Computed values

interstitial O near the a-SiO<sub>2</sub>/a-InGaZnO<sub>4</sub> interface, distance to interface 2 = 1.6 Å, in a-SiO<sub>2</sub>, CN(O) = 2 at q = +2, CN(Si) = 2 at q = -2
functional: DFT-r2SCAN
remark: one site in one model; the defect moves or rebonds away from this site; not converged with the cell's size; the same calculation in HSE06 missed its lab check
effective correlation energy U (charge -1): -0.28 eV

interstitial O<sub>2</sub> in a-InGaZnO<sub>4</sub> (cooling rate 270 K/ps), site: beside a void, form at q = 0: triplet O<sub>2</sub>, metal bonds: none on the first O, In at 2.59 Å on the second O
functional: HSE06 (relaxed in HSE06)
remark: a learned potential made the glass; not checked against measurements, and a related check on crystals missed; one site in one model
effective correlation energy U: 0.93 eV

SiO<sub>2</sub>/Si(111) (model 2), Si dangling bond (backed by three Si, a centre of the Pb family) near the interface, 1.1 angstroms inside the silicon from interface 2
functional: HISS
remark: one site in one model; the same calculation in HSE06 failed its lab check
effective correlation energy U (charge 0): 1.10 eV

N on O's site in amorphous Ga-Zn oxide (Ga:Zn = 5:1), at an O site originally bonded to Ga at 1.82 Å, Ga at 1.84 Å, Ga at 1.95 Å
functional: HSE06 (relaxed in HSE06)
remark: a learned potential made the glass; not checked against measurements, and a related check on crystals missed; one site in one model; may include the glass's own relaxation; includes a lasting rearrangement of the glass
effective correlation energy U: -0.85 eV

self-trapped-hole peroxide state (q = +2) in a-In-Ga-Zn-O with In:Ga:Zn = 1:3:6, within a few Å of an O atom contributing to the VBM, initially fourfold coordinated by Ga (1.87 Å) and Zn (1.94, 1.95, 2.24 Å)
functional: HISS
remark: a learned potential made the glass; not checked against measurements, and a related check on crystals missed; a single hole may be bound too weakly; one site in one model
effective correlation energy U: -0.97 eV

Si DB backed by three C atoms near the 4H-SiC(1-100)/SiO<sub>2</sub> interface, 0.4 Å deep in the 4H-SiC, measured from interface 2
functional: DFT-r2SCAN
remark: one site in one model; a nearby site is lower; a lower state of another sort isn't counted; the same calculation in HSE06 failed its lab check
effective correlation energy U (charge 0): 0.52 eV

molecular O<sub>2</sub> interstitial defect in amorphous InGaO (In/Ga = 1/5), site: beside a void, form at q = 0: triplet O<sub>2</sub>, metal bonds: none on the first O, Ga at 2.34 Å on the second O
functional: DFT-r2SCAN
remark: a learned potential made the glass; not checked against measurements, and a related check on crystals missed; one site in one model
effective correlation energy U: 0.57 eV

N_O defect in a-In-Zn-O (In/Zn = 1/1), O site with d(O–Zn) = 1.95 Å and d(O–In) = 2.05, 2.11 Å in the defect-free cell
functional: HSE06 (relaxed in HSE06)
remark: a learned potential made the glass; not checked against measurements, and a related check on crystals missed; one site in one model
effective correlation energy U: -0.43 eV

O vacancy near the interface of amorphous HfO<sub>2</sub> on one-layer WS<sub>2</sub>, 6.1 Å from interface 1 in a-HfO<sub>2</sub>, coordinated by 3 Hf
functional: HSE06+D3(BJ)
remark: one site in one model; includes a wider rearrangement of the stack; not converged with the cell's size; a lower structure may be missing; this method missed its lab check
effective correlation energy U (charge +1): -0.07 eV

interstitial H at the interface between SiO<sub>2</sub> and Si<sub>0.75</sub>Ge<sub>0.25</sub>(001) strained to the Si lattice, 3.9 Å into Si<sub>0.75</sub>Ge<sub>0.25</sub> from interface 2, Si coordination 2 (charge +1) and 1 (charge -1)
functional: TASK
remark: one site in one model; the same calculation in HSE06 missed its lab check
effective correlation energy U (charge 0): -0.01 eV

molecular O<sub>2</sub> interstitial defect in amorphous InZnO (In/Zn = 2/1), site: beside a void, form at q = 0: triplet O<sub>2</sub>, metal bonds: none on the first O, In at 2.56 Å on the second O
functional: DD-PBE0
remark: a learned potential made the glass; not checked against measurements, and a related check on crystals missed; one site in one model
effective correlation energy U: -0.29 eV

N occupying the oxygen site in amorphous 2:1:2 In-Ga-Zn oxide, O site with d(O–Ga) = 1.90 Å and d(O–In) = 2.04, 2.11 Å in the defect-free cell
functional: HSE06 (relaxed in HSE06)
remark: a learned potential made the glass; not checked against measurements, and a related check on crystals missed; one site in one model
effective correlation energy U: -0.58 eV

an interstitial O2 molecule in amorphous In-Ga-Zn oxide (In:Ga:Zn = 1:2:1), at a site beside a void where it rests at charge 0 as a triplet O2 molecule, with O bonded to no metal, and O bonded to no metal
functional: HSE06 (relaxed in HSE06)
remark: a learned potential made the glass; not checked against measurements, and a related check on crystals missed; one site in one model
effective correlation energy U: 0.38 eV

N occupying the oxygen site in amorphous 2:3:1 In-Ga-Zn oxide, O site originally coordinated by two Ga at 1.87 and 2.04 Å and two In at 2.26 and 2.41 Å
functional: DD-PBE0
remark: a learned potential made the glass; not checked against measurements, and a related check on crystals missed; a single hole may be bound too weakly; one site in one model; may include the glass's own relaxation
effective correlation energy U: 0.06 eV

O interstitial in amorphous In-Ga-Zn-O (In:Ga:Zn = 2:1:3), at a site where it rests at charge 0 as a peroxide ion, with O bonded to In at 2.16 Å, In at 2.25 Å, In at 2.29 Å, and O bonded to Zn at 2.07 Å, Zn at 2.10 Å
functional: DD-PBE0
remark: a learned potential made the glass; not checked against measurements, and a related check on crystals missed; a single hole may be bound too weakly; one site in one model; includes a lasting rearrangement of the glass; a lower form of another sort isn't counted
effective correlation energy U: -0.94 eV

an O vacancy near the interface of monoclinic HfO2(001) on amorphous SiO2, 0.6 Å into the amorphous SiO2 from interface 2, at a site bonded to 1 Hf + 1 Si
functional: DFT-r2SCAN
remark: one site in one model; the same calculation in HSE06 missed its lab check
effective correlation energy U (charge 0): 2.04 eV
effective correlation energy U (charge -1): 0.54 eV